Computed values

CsYMo2O8 (P2/c); HSE06; formation energy: -2.46 eV/atom
Ra3SnS4 (Cmc21); HSE06; calculated least direct gap: 2.84 eV